Computed values

Task: estimate the r2SCAN+rVV10 result for a single Cu adatom on monolayer WS2.
Answer: nearest S neighbor distance in the transition-state geometry of the most favorable hop 2.26 Å, adatom height at the transition state of the easiest hop, relative to the clean surface's outermost atom 1.61 Å, q_Bader at the saddle point of the easiest hop 0.30 e and absolute Hirshfeld spin moment of the adatom at the saddle point of the easiest hop 0.43 Bohr magnetons